Simulation summary

B3N2P (space group P63/mmc)
functional: rVV10
calculated energy gap: 0.0 eV

ZrHfSnSrO$_6$ (space group R3m), -1.5% biaxial strain in the (0001) plane
functional: r²SCAN0
calculated energy gap: 5.4 eV

Pb$_3$SeO$_6$ (space group Cmcm), at 1.5 GPa
functional: rVV10
calculated energy gap: 1.6 eV

ZrSnSr$_2$O$_6$ (space group Pmm2), at 12 GPa
functional: HSE06@PBE
calculated energy gap: 5.2 eV

In$_2$PAs (space group Pmn2$_1$)
functional: HSE06
calculated energy gap: 0.6 eV

Al$_2$B$_4$N$_5$P (space group Cm), at 0.5 GPa
functional: r²SCAN+rVV10
calculated energy gap: 0.0 eV

GST124 (GeSb$_2$Te$_4$), atomically thin sheet
functional: r2SCAN
calculated energy gap: 0.9 eV

MoWTe$_4$ (space group P-6m2), at 4 GPa
functional: HSE06
calculated energy gap: 0.8 eV